DFT results

At the GFN1-xTB (tight binding) level, B2NP (P3m1) shows an elastic constant C13 of 80.11 GPa, an elastic constant C33 of 621.4 GPa, an elastic constant C44 of 149.1 GPa, a VRH Poisson's ratio of 0.184, a H_V (empirical estimate) of 26.32 GPa and a longitudinal sound speed in the polycrystalline material of 12.08 km s⁻¹.
According to PBE+D3, hexagonal ordered In0.5Ga0.5S (P-6m2) has an elastic constant C13 of 13.27 GPa, an elastic constant C33 of 46.21 GPa and an elastic constant C44 of 13.18 GPa.